Within PET-OMat-S (machine-learned potential), CrMn2Ni in Fm-3m is found to have a Hill shear modulus of 47.14 GPa, a VRH Young's modulus of 126.7 GPa, an elastic constant C11 of 156.0 GPa, an elastic constant C12 of 124.4 GPa, an elastic constant C44 of 94.02 GPa and a Poisson's ratio from the Hill-averaged bulk and shear moduli of 0.344.
Within MACE-MPA-0 (machine-learned potential), ZrCo3B in Pm-3m, No. 221 is found to have a Hill shear modulus of 90.85 GPa, a VRH Young's modulus of 236.6 GPa, an elastic constant C11 of 389.0 GPa, an elastic constant C12 of 104.7 GPa, an elastic constant C44 of 66.79 GPa and a Poisson's ratio from the Hill-averaged bulk and shear moduli of 0.302.
Within PBEsol, ordered Ga0.8Al0.2As0.4Sb0.6 in Cm, No. 8 is found to have a Hill shear modulus of 34.58 GPa, a VRH Young's modulus of 86.59 GPa, a Poisson's ratio from the Hill-averaged bulk and shear moduli of 0.252, an empirical Vickers hardness estimate of 5.221 GPa, a longitudinal wave speed c_L in a polycrystal of 4.472 km/s and an isotropic aggregate V_S of 2.575 km/s.
Hf3CN in R3m, No. 160 was studied in MACE-MPA-0 (machine-learned potential), where its Hill shear modulus equals 98.82 GPa, its VRH Young's modulus equals 252.3 GPa, its elastic constant C11 equals 368.5 GPa, its elastic constant C12 equals 114.2 GPa, its elastic constant C13 equals 97.26 GPa and its elastic constant C33 equals 340.8 GPa.
SrZnC2N4 in Cmcm was studied in SevenNet-0 (machine-learned potential), where its Hill shear modulus equals 16.70 GPa, its VRH Young's modulus equals 45.85 GPa, its Poisson's ratio from the Hill-averaged bulk and shear moduli equals 0.373, its longitudinal wave speed c_L in a polycrystal equals 5.045 km/s, its isotropic aggregate V_S equals 2.272 km/s and its elastic-constant Debye temperature T_D equals 309.7 K.
Within SevenNet-0 (machine-learned potential), VBiTe in Pmn2_1, No. 31 (remark: not the ground state) is found to have a Hill shear modulus of 17.65 GPa, a VRH Young's modulus of 47.10 GPa, a Poisson's ratio from the Hill-averaged bulk and shear moduli of 0.334, a longitudinal wave speed c_L in a polycrystal of 2.902 km/s, an isotropic aggregate V_S of 1.448 km/s and an elastic-constant Debye temperature T_D of 164.4 K.
Within PET-OMat-S (machine-learned potential), Mo2Ag2Cu in I4mm, No. 107 is found to have a Hill shear modulus of 48.04 GPa, a VRH Young's modulus of 130.7 GPa, an elastic constant C11 of 289.7 GPa, an elastic constant C12 of 96.80 GPa, an elastic constant C13 of 115.1 GPa and an elastic constant C33 of 192.5 GPa.
Mo3Co in Pm-3n, No. 223 was studied in r2SCAN (remark: doubtful), where its Hill shear modulus equals 113.0 GPa, its VRH Young's modulus equals 295.0 GPa, its elastic constant C11 equals 469.6 GPa, its elastic constant C12 equals 144.5 GPa, its elastic constant C44 equals 88.25 GPa and its Poisson's ratio from the Hill-averaged bulk and shear moduli equals 0.306.